According to PBEsol at r²SCAN's lattice, a complex of the C interstitial and the F interstitial (C_i–F_i) in c-silicon (q = 0, point group Cs) has a d(F–Si) at the defect (64-atom host supercell, 1 k-point) of 1.676 Å and a mean C–Si distance over 2 neighbors of the defect C atom in a 64-site cell with one k-point of 1.813 Å.